Calculated properties

Cl$_\text{C}$-B$_\text{C}$ in 4H-silicon carbide (4H polytype, charge -1, spin 1/2, on the hexagonal site of C and the quasi-cubic site of C, about C1 symmetry, nucleus: Cl with 3 Si at 2.20 to 2.45 Å, part of the defect, 2.45 Å from the atom with the most spin) was studied in HSE06 (remark: the isotropic part lacks core polarization; in a test radical the isotropic part was over 25% off the all-electron value), where its ³⁵Cl isotropic hyperfine coupling constant equals 42.0 MHz and its ³⁵Cl dipolar hyperfine constant T (A∥ = a$_{iso}$ + 2T) equals 2.53 MHz. near-interface N_O in an a-Al$_2$O$_3$/a-InGa$_3$Zn$_2$O$_8$ stack (interface 1, depth 0.2 Å into a-InGa$_3$Zn$_2$O$_8$, CN(Al) = 1, CN(Ga) = 1, CN(Zn) = 1) was studied in TASK (remark: one site in one model; includes a wider rearrangement of the stack; not converged with the cell's size; the same calculation in HSE06 missed its lab check), where its effective correlation energy U_eff at charge state +1 equals -1.03 eV. Within HSE06, Zr$_\text{Si}$-N$_\text{O}$ in quartz (silica) in P3$_2$21 (charge +2, spin 1/2, about C1 symmetry, nucleus: Zr with 6 O at 1.87 to 2.89 Å and 1 N at 2.17 Å, part of the defect, 2.17 Å from the atom with the most spin) (remark: the isotropic part lacks core polarization) is found to have a ⁹¹Zr dipolar hyperfine term T (A∥ = a$_{iso}$ + 2T) of -1.97 MHz. An O atom (bonded to 1 Si at 1.60 Å and 1 Al at 1.76 Å with an angle of 131°; 5.1 Å from the defect's centre; 0.5 Å into the amorphous Al2O3 from the interface) at an O vacancy (charge 0; 2.6 Å into the amorphous Al2O3 from the interface) in a stack of amorphous Al$_2$O$_3$/amorphous SiO$_2$ heterostructure was studied in HSE06 ΔSCF (remark: atoms' shifts narrowly missed their lab check; one small model of the interface), where its O 1s XPS peak shift toward higher binding energy from the average position inside the amorphous Al$_2$O$_3$ before the defect is introduced equals -0.53 eV. Within ωB97M-V//ωB97X-D3(BJ), the gas-phase dissociative ionization e⁻ + Zr(SMe)4 → Zr(SMe)3 + SMe⁺ (rearranged) + 2 e⁻ (remark: not checked against measurements) is found to have a thermochemical onset at 0 K of 11.50 eV. SiH$_3$CH$_3$ on the Si-terminated CoSi$_2$(111) surface bearing 1.3 N,N′-diisopropylacetamidinate ligands per nm² (1.49 nm² cell, iPr-amd: N,N'-diisopropylacetamidinate) was studied in r2SCAN+rVV10//rev-vdW-DF2 (remark: the same calculation in rev-vdW-DF2 missed its lab check on clean surfaces; the clean surface's cell may differ in width), where its E$_{ads}$ − E$_{ads}$(clean surface), positive if weaker equals 0.02 eV. interstitial H near the interface of orthorhombic Hf0.5Zr0.5O2(100) on amorphous SiO2 (1.8 Å into the amorphous SiO2 from interface 1, bonded to 1 O at charge +1, bonded to 1 Si at charge -1) was studied in r²SCAN (remark: one site in one model; its depth differs with its charge; the same calculation in HSE06 missed its lab check), where its E$_t$ − E$_V$ (+1/-1, o-Hf$_{0.5}$Zr$_{0.5}$O$_2$) equals 3.22 eV. Within binary-encounter-Bethe (BEB) theory on G0W0 levels//ωB97X-D3(BJ), gaseous MoCl5(NHtBu) (name: (tert-butylamido)pentachloromolybdenum) (remark: not checked against measurements) is found to have an ionization rate constant K$_{iz}$ for Maxwellian electrons at T$_e$ = 2 eV of 8e-16 m³/s, an ionization rate constant K$_{iz}$ for Maxwellian electrons at T$_e$ = 3 eV of 7.2e-15 m³/s, an ionization rate constant K$_{iz}$ for Maxwellian electrons at T$_e$ = 5 eV of 4.9e-14 m³/s and an ionization rate constant K$_{iz}$ for Maxwellian electrons at T$_e$ = 10 eV of 2.6e-13 m³/s. Within HSE06 on r2SCAN geometries, InAs (F-43m) with Ca on 6.25% of the In sites (1.1×10²¹ cm⁻³) (periodic array of neutral dopants, at the undoped r2SCAN+rVV10 lattice, no spin-orbit coupling) (remark: not checked against measurements) is found to have a doped-to-undoped band velocity ratio at the Fermi surface, corrected for supercell band folding of 0.80, a band-unfolding weight on the Fermi surface of 86 %, a Ca contribution to the band at the Fermi level of 3.0 % and a projection of the pristine host band onto the atom the dopant replaces, at the Fermi surface of 1.7 %. An O atom (neighbours Ga at 1.80 Å (which has 4 O), Ga at 1.86 Å (4 O), Ga at 2.27 Å (4 O); 2.59 Å from the defect) at an O vacancy (charge 0; the missing O was bonded to 2 In and 1 Ga; nearest metals Ga at 1.4 Å, In at 2.0 Å, In at 2.0 Å, Ga at 3.1 Å and Zn at 3.1 Å) in a-InGaZnO$_4$ at a low density of 4.75 g/cm³ was studied in r2SCAN with half a core hole (remark: such values missed their lab check; a learned potential made the glass), where its shift in the O K-edge absorption threshold with respect to the same atom without the defect equals -1.51 eV and its O K-edge absorption centroid shift relative to the same atom without the defect equals -0.53 eV. Within r2SCAN + T-matrix and Boltzmann transport, the point defect Ti$_\text{Ga}$ in ZB gallium arsenide (uncharged, spin magnetic moment 1 μ$_B$) (remark: this method missed its lab check; leaves out scattering by the defect's spin or reorientation) is found to have a κ$_{lat}$(300 K) at a defect concentration of 1×10¹⁷ cm⁻³ of 42.5 W m⁻¹ K⁻¹, a 300 K lattice thermal conductivity at a defect density of 1E18 cm-3 of 42.2 W m⁻¹ K⁻¹, a lattice thermal conductivity κ$_l$ (300 K, 1e19 defects/cm³) of 39.3 W m⁻¹ K⁻¹, a lattice thermal conductivity at 300 K for a defect concentration of 1 × 10²⁰ cm⁻³ of 27.3 W m⁻¹ K⁻¹ and a lattice thermal conductivity κ$_L$ (300 K, 1e21 defects/cm³) of 12.1 W m⁻¹ K⁻¹. Within RPBE//r2SCAN+rVV10, the reaction La(N2H4)* + N2H4(g) → La(N2H4)2* at a top La atom (originally bonded to 8 Cl) on LaCl$_3$(10$\bar{1}$0) (A = 1.96 nm² per surface cell) (remark: not checked against measurements; a state may be metastable) is found to have a reaction energy for uptake of the ligand of -0.18 eV. Al on Hf's site next to Ti on Hf's site in monoclinic HfO2 in P21/c (charge 0, spin 1/2, about C1 symmetry, nucleus: Hf with 7 O at 2.02 to 2.26 Å, 2.26 Å from the atom with the most spin) was studied in PBEsol on HSE06 geometries (remark: a lower, rearranged state exists), where its N↑ − N↓ in the atom's Voronoi cell equals -0.009 electrons. A Zn atom (bonded to 4 O; 2.37 Å from the defect) at an O vacancy (charge +2; the missing O was bonded to 2 In and 2 Zn; nearest metals In at 2.1 Å, Zn at 2.4 Å, In at 2.5 Å, Zn at 2.7 Å and Zn at 2.9 Å) in amorphous In-Ga-Zn-O (In:Ga:Zn = 5:1:3) was studied in r²SCAN (remark: not checked against measurements; a learned potential made the glass; includes a lasting rearrangement of the glass; without the cell's charged background, about 0.2 eV higher per unit of positive charge; with the core hole its sign may differ), where its initial-state Zn 1s binding energy relative to the average for zinc in the defect-free film equals -0.11 eV and its initial-state Zn 1s core-level binding energy shift relative to the same atom in the defect-free structure equals 0.14 eV. N$_\text{i}$-P$_\text{N}$ in α-gallium nitride (charge 0, Cs symmetry, local vibrational mode: the 4th highest of 4, in a phonon gap) was studied in r²SCAN (remark: its lab check passed, but had no case like this), where its ω$_{harm}$ equals 352 cm⁻¹. Within HSE06 on r2SCAN geometries, a Zn atom (bonded to 4 O at 1.84 to 2.01 Å) in amorphous gallium-zinc oxide (1:2 Ga:Zn) (defect-free, melt-quenched sample 7) (remark: such values missed their lab check; a learned potential made the glass) is found to have a zinc-67 quadrupolar coupling C_Q of 21.3 MHz.